DFT results

Formula; System; Functional; Remark; Result
C(O)CHCH2CHCHCHCHCH ring adsorbed on Rh(100); -; rev-vdW-DF2; -; "Bader charge on the adsorbate (net) -0.57 e; adsorption-induced work function shift Δφ for a surface area of 1.16 nm² per adsorbate -0.93 eV; upper end of the adsorbate's harmonic vibrational spectrum 3030 cm-1"
C2H4 adsorbed on the Ir(211) surface precovered with 4.4 × 10^14 CO/cm²; lateral cell area: 1.82 nm²; rev-vdW-DF2; -; "Bader charge on the adsorbate (net) -0.05 e; adsorption-induced work function change -0.37 eV; upper end of the adsorbate's harmonic vibrational spectrum 3029 cm-1"
Cu(111) with adsorbed Cp; -; rev-vdW-DF2; -; "Bader charge on the adsorbate (net) -0.28 e; adsorption-induced work function shift Δφ for a surface area of 0.9 nm² per adsorbate -0.74 eV; upper end of the adsorbate's harmonic vibrational spectrum 3120 cm-1"
CHCHCHCHCCHCH adsorbate on a Ni/Si-terminated NiSi(010) slab (bulk axes b < a < c); -; rev-vdW-DF2; -; "Bader charge on the adsorbate (net) -2.64 e; adsorption-induced work function shift Δφ for a surface area of 1.16 nm² per adsorbate -0.52 eV; upper end of the adsorbate's harmonic vibrational spectrum 3052 cm-1"
EtSH adsorbed on β-Si3N4(0001) with 6.0 Cl and 6.0 NH per nm²; coverage 0.67 per nm², intact; r²SCAN+rVV10; -; "Bader charge on the adsorbate (net, positive for electron loss) 0.00 e; adsorption-induced vacuum level shift 0.08 eV"
CHCHCCHCCHCH adsorbed on Al/Cu-terminated η2-CuAl(001) (axes b < c < a); -; rev-vdW-DF2; -; "Bader charge on the adsorbate (net) -3.17 e; adsorption-induced work function shift Δφ for a surface area of 1.23 nm² per adsorbate -0.11 eV; upper end of the adsorbate's harmonic vibrational spectrum 2988 cm-1"
HCO adsorbed on Si-terminated Mo3Si(110) with 17.7 × 10¹⁴ atoms/cm² of predeposited Si; lateral cell area: 1.35 nm²; rev-vdW-DF2; "the surface itself rearranges; the search may have missed a lower arrangement of the layer"; "Bader charge on the adsorbate (net) -1.82 e; adsorption-induced work function change -0.15 eV; upper end of the adsorbate's harmonic vibrational spectrum 2943 cm-1"
MoF5 adsorbed on the Mo(110) surface precovered with 10.7 × 10^14 NH/cm²; lateral cell area: 1.12 nm²; rev-vdW-DF2; "the layer rearranges into a higher form than its reference, and a lower one may exist; an adsorbed state may be short-lived; it may split as it lands"; "Bader charge on the adsorbate (net) -1.31 e; adsorption-induced work function change 1.81 eV; upper end of the adsorbate's harmonic vibrational spectrum 563 cm-1"
adsorbed SiH2Cl on CoSi(100) (mixed Co/Si termination, PF3 precoverage 4.3 nm⁻²); lateral cell area: 1.17 nm²; rev-vdW-DF2; -; "Bader charge on the adsorbate (net) 0.09 e; adsorption-induced work function change 0.20 eV; upper end of the adsorbate's harmonic vibrational spectrum 2167 cm-1"
adsorbed H atom on Si-terminated tetragonal WSi2(112) in the presence of preadsorbed N (7.2 atoms nm⁻²); lateral cell area: 1.24 nm²; rev-vdW-DF2; the surface itself rearranges; "Bader charge on the adsorbate (net) -0.63 e; adsorption-induced work function change 0.08 eV; upper end of the adsorbate's harmonic vibrational spectrum 2083 cm-1"
Sn(NMe2)4 adsorbed on bare Pd(111); coverage 0.95 per nm², intact; r²SCAN+rVV10; partly dissociated, with a bond stretched by over 18%; "Bader charge on the adsorbate (net, positive for electron loss) 0.17 e; work function change upon adsorption -1.21 eV"
CH3O adsorbed on Ru(10-15) precovered with 1.2 dmbd per nm²; 1.69 nm² cell, dmbd: 2,3-dimethylbutadiene; rev-vdW-DF2; -; "Bader charge on the adsorbate (net) -0.51 e; adsorption-induced work function change -0.07 eV; upper end of the adsorbate's harmonic vibrational spectrum 2972 cm-1"
HfCp(NMe2)3 adsorbed on bare wurtzite ZnO(10-10); molecular adsorption, coverage 0.54 nm⁻²; r²SCAN+rVV10; partly dissociated, with a bond stretched by over 18%; "Bader charge on the adsorbate (net, positive for electron loss) 0.23 e; adsorption-induced vacuum level shift -0.73 eV"
NiCp adsorbed on Si-terminated NiSi2(111) precovered with 15.6 Si per nm²; lateral cell area: 1.15 nm²; rev-vdW-DF2; -; "Bader charge on the adsorbate (net) -0.84 e; adsorption-induced work function change -0.50 eV; upper end of the adsorbate's harmonic vibrational spectrum 3130 cm-1"
Sc(N(CH3)2)3 adsorbed on Al/Sc-terminated Al3Sc(111) precovered with 3.4 N(CH3)2 per nm²; lateral cell area: 2.03 nm²; rev-vdW-DF2; "the layer rearranges into a higher form than its reference, and a lower one may exist; an adsorbed state may be short-lived"; "Bader charge on the adsorbate (net) -0.40 e; adsorption-induced work function change 0.06 eV; upper end of the adsorbate's harmonic vibrational spectrum 3038 cm-1"
EtOH adsorbed on fluorinated rutile GeO2(110), with 5.6 terminal F and 5.6 bridging F per nm²; molecular adsorption, coverage 0.93 nm⁻²; r²SCAN+rVV10; the gap nearly closes, so it's sensitive to the cell and method; "Bader charge on the adsorbate (net, positive for electron loss) 0.07 e; adsorption-induced vacuum level shift -0.37 eV"
MoO(OH)Br2 on Si-terminated Mo5Si3(110); -; rev-vdW-DF2; some starts fell apart, so it may be short-lived; "Bader charge on the adsorbate (net) -1.82 e; adsorption-induced work function shift Δφ for a surface area of 1.01 nm² per adsorbate 0.31 eV; upper end of the adsorbate's harmonic vibrational spectrum 3556 cm-1"
W(cyclo[CCHCHCHCHCH]) adsorbed at the (110) face of W; -; rev-vdW-DF2; an adsorbate's ring lies on the surface, and has nearly left its metal; "Bader charge on the adsorbate (net) -1.19 e; adsorption-induced work function shift Δφ for a surface area of 1.14 nm² per adsorbate -0.83 eV; upper end of the adsorbate's harmonic vibrational spectrum 3069 cm-1"
H adatom on Al/Ni-terminated NiAl(110) with 7.5 CH3 per nm² preadsorbed; lateral cell area: 0.94 nm²; rev-vdW-DF2; the layer rearranges into a lower form than its reference; "Bader charge on the adsorbate (net) -0.41 e; adsorption-induced work function change -0.03 eV; upper end of the adsorbate's harmonic vibrational spectrum 1140 cm-1"
CH3CO adsorbed on Ni-terminated δ-Ni2Si(100) (axes b < a < c) precovered with 15.3 Si per nm²; lateral cell area: 1.05 nm²; rev-vdW-DF2; the surface itself rearranges; "Bader charge on the adsorbate (net) -1.94 e; adsorption-induced work function change -0.04 eV; upper end of the adsorbate's harmonic vibrational spectrum 3001 cm-1"
TaCl adsorbate on Si-terminated TaSi2(10-12) bearing 5.2 Cl atoms nm⁻²; lateral cell area: 1.53 nm²; rev-vdW-DF2; the layer rearranges into a higher form than its reference, and a lower one may exist; "Bader charge on the adsorbate (net) 0.57 e; adsorption-induced work function change 0.29 eV; upper end of the adsorbate's harmonic vibrational spectrum 365 cm-1"
Al(N(CH3)2)(EtCp) adsorbed on Al/Ru-terminated RuAl(110); -; rev-vdW-DF2; "an adsorbate's ring lies on the surface, and has nearly left its metal; some starts fell apart, so it may be short-lived"; "Bader charge on the adsorbate (net) 0.07 e; adsorption-induced work function shift Δφ for a surface area of 1.77 nm² per adsorbate -0.77 eV; upper end of the adsorbate's harmonic vibrational spectrum 3084 cm-1"
SiCl4(ads) on NbSi2(10-12) (Si-term., 3.3 N(CH3)2/nm² preadsorbed); lateral cell area: 1.53 nm²; rev-vdW-DF2; the search may have missed a lower arrangement of the layer; "Bader charge on the adsorbate (net) -0.04 e; adsorption-induced work function change 0.08 eV; upper end of the adsorbate's harmonic vibrational spectrum 588 cm-1"
InMe3 adsorbed on fluorinated bixbyite Y2O3(111), with 9.3 F per nm²; molecular adsorption, coverage 0.52 nm⁻²; r²SCAN+rVV10; one of several forms of this termination; "Bader charge on the adsorbate (net, positive for electron loss) -0.07 e; adsorption-induced vacuum level shift 0.25 eV"